Computed values

According to MACE-MPA-0 (machine-learned potential), Ge$_2$Si$_2$C (R3m, rhombohedral) (-3% isotropic strain within the (0001) plane) has a strain energy per atom of 10.78 meV atom⁻¹ and a mean in-plane stress (negative in compression) of -2.985 GPa.